{"formula": "pristine MgO(100)", "case": "Mo atom (bonded to 6 C) of intact adsorbed Mo(CO)6, 0.71 nm⁻² coverage", "xc": "r²SCAN+rVV10", "remark": "a bond of the surface opens", "Mo-C bond length (min) [angstrom]": 2.00, "longest Mo–C bond length [angstrom]": 2.29, "height z (z = 0 at the top heavy atom of the adsorbate-free surface) [angstrom]": 3.3}